According to PBE0, ordered Ca3AsCl1.5Br1.5 (Pmmm, #47) has a calculated band-gap energy of 3.21 eV.